[rev-vdW-DF2] adsorbed NbF₅ on Si-terminated NbSi₂(10-12) carrying 16.9 pre-adsorbed Nb per nm², A = 1.53 nm² (remark: the surface itself rearranges; an adsorbed state may be short-lived; it may split as it lands; the layer has a lower arrangement that the search missed; the layer is metastable): shortest bond from adsorbate Nb to surface Nb = 2.58 Å, shortest bond from adsorbate F to surface Nb = 2.08 Å, longest Nb-F bond length within the adsorbate = 2.19 Å